compound & system & method & remark & Arrhenius activation energy for product desorption into the gas phase at 250 °C [eV] & log10 of the rate coefficient for desorption of the gaseous product in s⁻¹ at 250 °C \\
\hline
amorphous SiO$_2$ with 4.1 OH per 100 Å² of surface & reaction [C2H2N3]* + Mo(CO)6 → [C2H2N3]Mo(CO)5* + CO at a full inhibitor layer of 1,2,4-triazole (bound by triazole + OH* → C2H2N3* + H2O; 3.4 per nm²), less one molecule per cell,, 1.45 nm² cell, gas at 10 Pa & transition-state theory on HSE06-D3(BJ)//r2SCAN+rVV10 & not checked against measurements; one patch of a glass that a learned potential made; the slab has a lower form; with estimated vibrations & 0.25 & 11.1 \\